- Si(100)-2×1 saturated with one OH and one H per dimer (OH groups aligned on one side of the row), band of the Si-O stretch of O bonded to Hf and Si (mixed with the Hf-O stretch of O bonded to Hf and Si; one mode per cell) at the reacting site after the step O-H* + HfCl4 → O-HfCl3* + HCl, 1.2 nm² cell: DFT-PBEsol (remark: the product may have lower forms) band position (harmonic approximation) 932 cm^-1
- aluminum (Fm-3m), substitutional Cu on the Al site at the 1/2⟨110⟩ 60° dislocation, Burgers vector 1/2⟨110⟩, line along ⟨110⟩, glide plane (111), one defect per 8.5 Å of line: RPBE on PBEsol geometries (remark: the same calculation in r2SCAN missed its lab check) segregation energy to the dislocation, sign chosen so that positive means attraction 0.17 eV